Calculated properties

According to r2SCAN+SOC, InN in P-6m2 has a DOS within ~0.2 eV of EF of 0.104 states/eV per atom. According to rMS-RPBEl, Ta5Ag3 in Cmm2 has a DOS within ~0.2 eV of EF of 0.871 states/eV per atom. According to hybrid DFT (HSE06), Pt2Ni3Si4 in P3m1 (remark: doubtful: it relaxed to a cell whose proportions differ from the given one's by over 8%) has a DOS within ~0.2 eV of EF of 0.269 states/eV per atom. At the DFT (r2SCAN) level, monoclinic Ir2NiSe4 in No. 12 (-2.4% uniaxial strain along [001], other dimensions held) shows a DOS within ~0.2 eV of EF of 0.635 states/eV per atom. According to hybrid DFT (HSE06), B20 PtAl in P213 (-1.6% uniaxial strain along [001]) has a DOS within ~0.2 eV of EF of 0.150 states/eV per atom, an E_strain of 2.615 meV atom⁻¹ and a uniaxial stress σ (positive in tension) of -3.863 GPa. According to rSCAN, orthorhombic Co5Ta3 in No. 65 (at 16 GPa) has a DOS within ~0.2 eV of EF of 0.805 states/eV per atom. According to rVV10, PSb2Te4 in R-3m has a DOS within ~0.2 eV of EF of 0.602 states/eV per atom, an elastic stiffness constant C11 of 44.85 GPa, an elastic stiffness constant C12 of 53.54 GPa, an elastic stiffness constant C13 of 28.68 GPa, an elastic stiffness constant C33 of 48.08 GPa and an elastic stiffness constant C44 of 4.11 GPa. According to hybrid DFT (HSE06), trigonal InLi6Ba2 in No. 164 (remark: doubtful: the k-mesh, or the interpolation on it, may be too coarse) has a DOS within ~0.2 eV of EF of 0.459 states/eV per atom.